Simulation summary

Calculations on the •Ge≡Ge3 defect near the Al₂O₃/Ge(001) interface (0.6 Å into the Ge from interface 2, the lower (001) face of Ge against Al2O3, total charge -1, reaction: Ge-H + H in a bond of the channel → bare Ge + H2) with HISS + transition-state theory with a kT/h prefactor (remark: one path at one site in one model; the bonds that change differ from those named; not checked against measurements) yield a log10 of the zero-point-corrected forward rate per second (at 125 °C) of 3.7 and a log10 of the zero-point-corrected forward rate per second (at 400 °C) of 7.7.

Calculations on a near-interface N-Ga3 dangling bond for Al₂O₃ on Al₀.₂₅Ga₀.₇₅N(0001) (1.0 Å into the Al0.25Ga0.75N from interface 2, the N face, (000-1), of Al0.25Ga0.75N against Al2O3, total charge 0, reaction: N-H → bare N + H on a nearby anion) with HISS + transition-state theory with a kT/h prefactor (remark: one path at one site in one model; not checked against measurements) yield a log10 of the zero-point-corrected forward rate per second (at 125 °C) of -7.9 and a log10 of the zero-point-corrected forward rate per second (at 400 °C) of 0.8.

With r²SCAN+rVV10 + transition-state theory with a kT/h prefactor, we obtain for an O vacancy near the interface of SiO₂ on the (0001) and (000-1) faces of 4H-SiC (3.5 Å into the amorphous SiO2 from interface 1, the Si face, (0001), of 4H-SiC against SiO2, total charge 0, reaction: Si-Si + HF → Si-F + H-Si) (remark: one path at one site in one model; only one step of a longer route, starting from an intermediate; not checked against measurements) a log10 of the zero-point-corrected forward rate per second (at 125 °C) of 5.6, a log10 of the zero-point-corrected forward rate per second (at 400 °C) of 8.8, a log10 of the zero-point-corrected reverse rate per second (at 125 °C) of -26.4 and a log10 of the zero-point-corrected reverse rate per second (at 400 °C) of -10.1.

Calculations on a regular Si-O bond adjacent to the HfO₂/Si(001) interface (0.4 Å into the Si from interface 1, the upper (001) face of Si against HfO2, total charge 0, reaction: Si-O + H2O → Si-OH + H-O) with RPBE + transition-state theory with a kT/h prefactor (remark: one path at one site in one model; the bonds that change differ from those named; not checked against measurements) yield a log10 of the zero-point-corrected forward rate per second (at 125 °C) of -3.7, a log10 of the zero-point-corrected forward rate per second (at 400 °C) of 3.3, a log10 of the zero-point-corrected reverse rate per second (at 125 °C) of 3.1 and a log10 of the zero-point-corrected reverse rate per second (at 400 °C) of 7.4.

Calculations on an O vacancy near the interface of HfO2/SiO2 on Si0.75Ge0.25(001) strained to Si (0.3 Å into the Si0.75Ge0.25 from interface 1, the upper (001) face of Si0.75Ge0.25 against SiO2, total charge 0, reaction: Si-Si + H2 → Si-H + H-Si) with HISS + transition-state theory with a kT/h prefactor (remark: one path at one site in one model; not checked against measurements) yield a log10 of the zero-point-corrected forward rate per second (at 125 °C) of -18.8, a log10 of the zero-point-corrected forward rate per second (at 400 °C) of -5.6, a log10 of the zero-point-corrected reverse rate per second (at 125 °C) of -9.4 and a log10 of the zero-point-corrected reverse rate per second (at 400 °C) of -0.1.

Calculations on a Ga dangling bond (backed by two As and one O) near the interface of Al2O3 on cation-terminated In0.5Ga0.5As(001) (0.5 Å into the In0.5Ga0.5As from interface 2, the lower cation-terminated (001) face of In0.5Ga0.5As against Al2O3, total charge 0, reaction: Ga-Cl + H2O → Ga-OH + HCl) with HSE06 + transition-state theory with a kT/h prefactor (remark: one path at one site in one model; not checked against measurements) yield a log10 of the zero-point-corrected forward rate per second (at 125 °C) of -6.8 and a log10 of the zero-point-corrected forward rate per second (at 400 °C) of 1.5.

With HISS + transition-state theory with a kT/h prefactor, we obtain for a regular Si-O bond near the interface of SiO₂ on Si₀.₅Ge₀.₅(001) strained to Si (0.6 Å into the Si0.5Ge0.5 from interface 1, total charge 0, reaction: Si-O + H2O → Si-OH + H-O) (remark: one path at one site in one model; not checked against measurements) a log10 of the zero-point-corrected forward rate per second (at 125 °C) of -7.0, a log10 of the zero-point-corrected forward rate per second (at 400 °C) of 1.3, a log10 of the zero-point-corrected reverse rate per second (at 125 °C) of 6.3 and a log10 of the zero-point-corrected reverse rate per second (at 400 °C) of 9.2.

With RPBE + transition-state theory with a kT/h prefactor, we obtain for a regular Hf-O bond near the interface of orthorhombic HfO2(100) on amorphous SiO2 (0.6 Å into the orthorhombic HfO2 from interface 1, total charge 0, reaction: Hf-O + H2O → Hf-OH + H-O) (remark: one path at one site in one model; a route with other bond changes is lower; not checked against measurements) a log10 of the zero-point-corrected forward rate per second (at 125 °C) of -1.2, a log10 of the zero-point-corrected forward rate per second (at 400 °C) of 4.8, a log10 of the zero-point-corrected reverse rate per second (at 125 °C) of 6.5 and a log10 of the zero-point-corrected reverse rate per second (at 400 °C) of 9.3.

Calculations on the •Si≡Si3 defect near the HfSiO₄/Si(001) interface (0.5 Å into the Si from interface 2, the lower (001) face of Si against HfSiO4, total charge -1, reaction: Si-H → H in one of that atom's back bonds) with HISS + transition-state theory with a kT/h prefactor (remark: one path at one site in one model; a carrier stays in the bands, so the reacting atoms have another charge; the same calculation in HSE06 missed its lab check) yield a log10 of the zero-point-corrected forward rate per second (at 125 °C) of -9.6, a log10 of the zero-point-corrected forward rate per second (at 400 °C) of -0.2, a log10 of the zero-point-corrected reverse rate per second (at 125 °C) of 10.5 and a log10 of the zero-point-corrected reverse rate per second (at 400 °C) of 11.7.

With r²SCAN+rVV10 + transition-state theory with a kT/h prefactor, we obtain for a regular Si–O bond near the SiO₂/GaN(1-100) interface (1.3 Å into the amorphous SiO2 from interface 1, total charge 0, reaction: Si-O + HF → Si-F + H-O) (remark: one path at one site in one model; not checked against measurements) a log10 of the zero-point-corrected forward rate per second (at 125 °C) of -7.3, a log10 of the zero-point-corrected forward rate per second (at 400 °C) of 1.2, a log10 of the zero-point-corrected reverse rate per second (at 125 °C) of 4.1 and a log10 of the zero-point-corrected reverse rate per second (at 400 °C) of 7.9.

Calculations on an O vacancy near the amorphous SiO₂/β-Ga₂O₃(-201) interface (0.4 Å into the amorphous SiO2 from interface 1, total charge 0, reaction: the O vacancy + H2 → 2 H on its cations) with r²SCAN + transition-state theory with a kT/h prefactor (remark: one path at one site in one model; not checked against measurements) yield a log10 of the zero-point-corrected forward rate per second (at 125 °C) of 7.1, a log10 of the zero-point-corrected forward rate per second (at 400 °C) of 9.7, a log10 of the zero-point-corrected reverse rate per second (at 125 °C) of -24.0 and a log10 of the zero-point-corrected reverse rate per second (at 400 °C) of -8.7.

With r²SCAN+rVV10 + transition-state theory with a kT/h prefactor, we obtain for vacant O site near the boundary between non-crystalline La₂O₃ and non-crystalline SiO₂ (5.9 Å into the amorphous SiO2 from interface 1, total charge 0, reaction: Si-Si + HF → Si-F + H-Si) (remark: one path at one site in one model; an end point may not be fully relaxed; not checked against measurements) a log10 of the zero-point-corrected forward rate per second (at 125 °C) of 2.7, a log10 of the zero-point-corrected forward rate per second (at 400 °C) of 7.1, a log10 of the zero-point-corrected reverse rate per second (at 125 °C) of -21.1 and a log10 of the zero-point-corrected reverse rate per second (at 400 °C) of -7.0.

Calculations on an O vacancy near the interface of amorphous Hf0.5Zr0.5O2 on amorphous SiO2 (2.7 Å into the amorphous Hf0.5Zr0.5O2 from interface 1, total charge +1, reaction: H in the O vacancy → the vacancy + H on a nearby anion) with HISS + transition-state theory with a kT/h prefactor (remark: one path at one site in one model; not checked against measurements) yield a log10 of the zero-point-corrected forward rate per second (at 125 °C) of -28.8, a log10 of the zero-point-corrected forward rate per second (at 400 °C) of -11.5, a log10 of the zero-point-corrected reverse rate per second (at 125 °C) of 9.7 and a log10 of the zero-point-corrected reverse rate per second (at 400 °C) of 11.2.

With r²SCAN+rVV10 + transition-state theory with a kT/h prefactor, we obtain for an O monovacancy near the interface of HfO₂-capped, Ga-terminated GaAs(001) (0.1 Å into the GaAs from interface 1, the upper cation-terminated (001) face of GaAs against HfO2, total charge 0, reaction: the O vacancy + H2 → 2 H on its cations) (remark: one path at one site in one model; not checked against measurements) a log10 of the zero-point-corrected forward rate per second (at 125 °C) of -4.8 and a log10 of the zero-point-corrected forward rate per second (at 400 °C) of 2.7.